Computed values

formula & symmetry & system & functional & result \\
\hline
LiCdBO3 & P-1 & (001) surface, 5.5 Å film & PET-OMAD-S (machine-learned potential) & surface energy 0.30 J/m2 \\
Pt₉Ge₅As & Cmcm & far pair & BEEF-vdW & density of states within about 0.4 eV of the Fermi level 0.386 states/eV per atom \\
LiCa2RuO6 & P21/c & - & LDA & density of states within about 0.4 eV of the Fermi level 0.501 states/eV per atom; spin polarisation near the Fermi level 19.32 %; largest spin moment on one atom 0.386 μB \\
Pt5Zn2Al & Pbam & Ag substituting for Pt (next to 1 Al, 7 Pt and 4 Zn), 1 in 20 & r²SCAN & substitution energy 0.57 eV \\
La₂Ag₂Al₃ & C2/m & Al-site Ga (5-fold site), 1 in 12 & r²SCAN & substitution energy -0.25 eV \\
(112̄0)-oriented CuHfNS surface & R3̄m & 3.6 Å film & HSE12 & electron affinity 3.84 eV \\
PbSnTe₂ & Amm2 & two-dimensional crystal, 3 layers & r2SCAN+rVV10 & hole mass (harmonic mean over directions) 0.122 m_e \\
Be₄Zn₃CdS₂Te₆ & Fmm2 & - & HSE & calculated band gap 2.26 eV \\